Formula, Space group, System, Functional, Remark, Result, expt.
Au impurity in Al at 225 °C and +0.6 GPa, -, -, our DFT code (LDA), positive pressure is hydrostatic tension, binding energy of the vacancy–solute complex 0.149 eV; activation energy for vacancy–solute exchange 0.527 eV; jump-rate prefactor 0.752 THz; log10 solute diff. coeff. (cm2/s) -13.67, -
rhombohedral Ba3ClF5, No. 160, -, DFT (r2SCAN), -, mass density 4.79 g/cc; decomposition energy ΔEd (compound minus competing phases) 80 meV per atom; cohesion energy 5.21 eV atom⁻¹, -
(001) tetragonal Ac2SbTe surface, No. 141, -, RPBE, -, H adsorption energy (RPBE) 0.26 eV; ΔE_CO* (RPBE) -0.41 eV; relative adsorption energy Ead(H) − Ead(CO) at the RPBE level 0.67 eV, -
(10-1) monoclinic F3OV surface, No. 9, -, r²SCAN+rVV10, may be polar, surface energy γ 0.34 J/m^2, -
rhombohedral AsF6K, No. 148, -, hybrid DFT (HSE06), -, calculated bandgap energy 8.15 eV, -
K2Pd3Sb, R-3m, "(10-11) surface, another cut", DFT (r2SCAN), -, surface energy γ 0.58 J/m^2, -
RbLaMo2O8, I-4, -, DFT (r2SCAN), -, electron self-trapping energy 0.88 eV; electron polaron level below the CBM 2.00 eV; depth of the self-trapped electron level on Mo 2.00 eV, -
cubic Hf15NbNi16Sn16, No. 217, O_i center, DFT (r2SCAN), -, binding energy for single-O insertion 1.43 eV; ΔV_rel(O_i) 11.6 Å^3; net spin moment change of the simulation cell after inserting one oxygen atom 0.00 Bohr magnetons, -
Zr4FeAl3, P1, -, DFT (r2SCAN), -, E_form -0.35 eV atom⁻¹, -
Nb Σ3(112) with B and H, -, -, VASP (PBEsol), -, grain-boundary energy γGB -0.156 J/m^2; GB segregation energy -0.337 eV per solute; GB expansion 0.414 Å, -
Zr2Ga3, Fdd2, (100) surface, DFT (r2SCAN), -, electron work function 3.87 eV, -
Au/Pt(111), -, -, RPBE, -, mean d-band energy -3.37 eV; lowest second-layer exchange energy 0.32 eV; energy of adsorbed OH above the scaling-relation value 0.06 eV, -
"CuInSe2, doped with 10^18.6 cm⁻³ Cd, grown at 550 °C with anion share 1 and copper share 1", -, -, VASP (PBEsol), -, log10 hole carrier concentration (cm-3) 20.83; log10 of the compensating charge concentration in cm⁻³ 19.38; supersaturation (μ − μ_sat) -0.490 eV, -
orthorhombic LaLiS4Si, No. 40, H_i center, "the study of a defect (r²SCAN+rVV10, against HSE06's band edges)", -, ΔEf of the defect at midgap under optimal growth conditions for its formation 1.54 eV; formation energy of H_i⁺ at the VBM -0.23 eV, -
(10-11) hexagonal PRhTh surface, No. 187, -, RPBE, -, C adsorption energy (RPBE) 2.46 eV, -
triclinic Br7Hf2, No. 2, spin polarisation off, vdW-DF-cx, -, mass density 5.49 g/cc, -
monoclinic AlMo2NaO8, No. 15, -, DFT (r2SCAN), -, E_form -2.40 eV atom⁻¹, -
Nb5Ge3, I4/mcm, -, DFT (r2SCAN), -, mass density 8.50 g/cc; decomposition energy ΔEd (compound minus competing phases) 13 meV per atom; cohesion energy 6.02 eV atom⁻¹; density of states at the Fermi level 0.45 per eV per atom, "density = 8.55 g/cm³ (W5Si3 type, X-ray density)"
tetragonal Ba4Bi2Te, No. 122, H_i center, "the study of a defect (r²SCAN+rVV10, against HSE06's band edges)", -, ΔEf of the defect at midgap under optimal growth conditions for its formation 0.78 eV, -
trigonal Cl3LiMg, No. 162, -, r²SCAN+rVV10, -, atomic volume 22.3 A^3/atom, -
orthorhombic Ba2Sb2Sr, No. 62, -, DFT (r2SCAN), -, E_form -1.25 eV atom⁻¹, -
monoclinic FHfN, No. 14, -, DFT-PBEsol, -, total magnetic moment per atom 0.00 Bohr magnetons per atom, -
monoclinic As2V, No. 12, -, DFT (r2SCAN), -, atomic volume 16.0 A^3/atom, -
"4H-SiC crystal grown in hydrogen (10^−1 bar, 1800 °C, anion share 1) with Al incorporated at 10^19.6 cm⁻³ and then heat-treated at 1200 °C", -, -, VASP (PBEsol with hybrid band edges), "hydrogen from H2 or its compound with the anion, whichever gives it the lower chemical potential", log10 hole carrier concentration (cm-3) 17.17; acceptor binding energy 0.354 eV; supersaturation (μ − μ_sat) -0.144 eV, -
monoclinic CdH6I2P2, No. 12, -, DD-r²SCANH with spin-orbit coupling, -, calculated bandgap energy 4.41 eV, -
cubic CLu3Sb, No. 221, -, DFT (r2SCAN), -, total magnetic moment per atom 0.00 Bohr magnetons per atom, -
UO2Cl2, Pnma, -, DFT (r2SCAN), -, calculated bandgap energy 2.13 eV, -
Cs2PbBr4, I4/mmm, -, DFT (r2SCAN), -, mass density 4.14 g/cc, -
tetragonal Cu2Sc, No. 139, -, DFT (r2SCAN), -, atomic volume 14.8 A^3/atom, -
Rb2CdSiO4, C2221, -, hybrid DFT (HSE06), -, calculated direct band gap 4.45 eV, -
Al/Si(1 ML)/GaP(110), -, -, DFT-PBEsol, -, work of separation (WoS) 2.38 J/m^2; Fermi-level pinning slope S 0.073, -
cubic Cs3H4Rb, No. 229, -, DD-RSH-CAM with spin-orbit coupling, -, calculated bandgap energy 4.31 eV, -